TASK gives monoclinic GaAlTe3 (space group Cc) a calculated min. direct gap minus Eg (TASK mGGA) of 0.29 eV. TASK gives tetragonal CdBeS2 (space group I-42d) a calculated min. direct gap minus Eg (TASK mGGA) of 0.00 eV. TASK gives monoclinic Ag2CdGeTe2Se2 (space group C2) a calculated min. direct gap minus Eg (TASK mGGA) of 0.00 eV. TASK gives monoclinic Zn2Si2AsP3 (space group C2) a calculated min. direct gap minus Eg (TASK mGGA) of 0.03 eV. TASK gives hexagonal La3AgSiS7 (space group P6_3) a calculated min. direct gap minus Eg (TASK mGGA) of 0.12 eV. TASK gives Al2CS (space group I-42d) a calculated min. direct gap minus Eg (TASK mGGA) of 0.00 eV. TASK predicts that orthorhombic MgBe2Se3 (space group Cmc2_1) has a calculated min. direct gap minus Eg (TASK mGGA) of 0.00 eV. TASK predicts that orthorhombic Mg4Te3S (space group Pmm2) has a calculated min. direct gap minus Eg (TASK mGGA) of 0.08 eV. TASK gives monoclinic Ca2ZnSe3 (space group Cc) a calculated min. direct gap minus Eg (TASK mGGA) of 0.35 eV. TASK gives orthorhombic Ag3AsSe4 (space group Pmn2_1) a calculated min. direct gap minus Eg (TASK mGGA) of 0.00 eV. TASK gives Na2SiO3 (space group Cmc21) a calculated min. direct gap minus Eg (TASK mGGA) of 0.21 eV. TASK gives K2CuTaSe4 (space group Fddd) a calculated min. direct gap minus Eg (TASK mGGA) of 0.09 eV. TASK predicts that HfSi2O6 (space group C2/c) has a calculated min. direct gap minus Eg (TASK mGGA) of 0.12 eV. TASK predicts that Cu2B2TeS3 (space group C2) has a calculated min. direct gap minus Eg (TASK mGGA) of 0.00 eV. TASK predicts that cubic Sr2Ge (space group Fm-3m) has a calculated min. direct gap minus Eg (TASK mGGA) of 0.00 eV. TASK predicts that monoclinic AgZnGaTe3 (space group Cm) has a calculated min. direct gap minus Eg (TASK mGGA) of 0.00 eV. TASK predicts that Au8SnS6 (space group Pna21) has a calculated min. direct gap minus Eg (TASK mGGA) of 0.15 eV. TASK gives AlSe (space group P63/mmc) a calculated min. direct gap minus Eg (TASK mGGA) of 1.13 eV. TASK gives CaCdSn2As4 (space group I-4) a calculated min. direct gap minus Eg (TASK mGGA) of 0.00 eV. TASK predicts that tetragonal BaCu2O2 (space group I4_1/amd) has a calculated min. direct gap minus Eg (TASK mGGA) of 0.00 eV. TASK gives trigonal Rb2PtC2 (space group P-3m1) a calculated min. direct gap minus Eg (TASK mGGA) of 0.00 eV. TASK gives cubic Cd4OSe3 (space group P-43m) a calculated min. direct gap minus Eg (TASK mGGA) of 0.00 eV. TASK predicts that tetragonal Li6Si2O7 (space group P-42_1m) has a calculated min. direct gap minus Eg (TASK mGGA) of 0.17 eV. TASK predicts that GaSiP (space group Imm2) has a calculated min. direct gap minus Eg (TASK mGGA) of 0.53 eV.